First-principles data

monoclinic HfO2 (P21/c) alloyed with Ba and Nb at 6.25% and 12.5% of the metal sites, respectively, fully relaxed, single Hf26Nb4Ba2O64 SQS by HSE06 on r2SCAN+rVV10 geometries (remark: not checked against measurements) -> theoretical Eg (counting any defect levels) 4.05 eV
Ge(111) with a monolayer of H (one on each outermost Ge atom), etch step (*Ge)GeH2Cl + HF(g) → *GeH + GeH2ClF(g) (HF breaking the last Ge-Ge back bond), computational cell spanning 1.25 nm² in the surface plane by rev-vdW-DF2//r2SCAN+rVV10 (remark: not checked against measurements) -> adsorption energy ΔE_ads of the unreacted species (more negative = more strongly bound) -0.29 eV, ΔE_rxn with reactants and products at infinite separation 0.15 eV, reaction energy before product desorption (relative to isolated reactants) -0.02 eV, E_des of the gaseous product 0.17 eV
amorphous oxide with a metal composition of In:Ga:Zn = 1:2:1, O atom (bonded to 1 In, 2 Ga and 1 Zn; 2.51 Å from the defect) at interstitial H (charge -1; as H on metal; nearest metals Ga at 1.6 Å, In at 2.1 Å, Zn at 2.9 Å, Zn at 3.4 Å and Zn at 3.4 Å) by HSE06 on r2SCAN geometries (remark: such values missed their lab check; a learned potential made the glass; usually not the lowest form at this charge; includes a lasting rearrangement of the glass) -> ¹⁷O C_Q -1.64 MHz
ZnTe (F-43m), Ga on Zn's site, charge +1, no free-carrier scattering, 1e20 defects/cm³ by HSE06 (partly with r2SCAN force constants) + T-matrix and Boltzmann transport (remark: the same calculation in r2SCAN missed its lab check on dopants that give free carriers) -> mean phonon-defect scattering rate at 0.5 THz (mass perturbation only) 0.00011 ns⁻¹, mean phonon-defect scattering rate at 1 THz (mass perturbation only) 0.0033 ns⁻¹, mean phonon-defect scattering rate at 1.5 THz (mass perturbation only) 0.059 ns⁻¹, mean phonon-defect scattering rate at 2 THz (mass perturbation only) 0.11 ns⁻¹